First-principles data

Within DFT-r2SCAN, an O atom (bonded to 3 In and 1 Ga; 2.77 Å from the defect) at an O vacancy holding one H (charge +1; as H on metal; the missing O was bonded to 2 Ga and 1 Zn; nearest metals Ga at 1.9 Å, Zn at 2.4 Å, Ga at 2.9 Å, Ga at 3.0 Å and In at 3.5 Å) in InGaZnO4 with an amorphous structure (remark: such values missed their lab check; a learned potential made the glass) is found to have a quadrupole coupling C_Q of ¹⁷O of -2.63 MHz and a field-gradient asymmetry η of 0.81.